First-principles data

Compound  Space group  Functional  Average volume per atom [A^3/atom]
AsGa5N4  R3m  PET-MAD-S 1.6 (machine-learned potential)  13.2